DFT results

| Crystal | Symmetry | Theory | Density of electronic states g(E) within roughly 0.4 eV on either side of the Fermi level [states/eV per atom] |
|---|---|---|---|
| HfCo2Al5 | I4/mmm | LDA | 0.456 |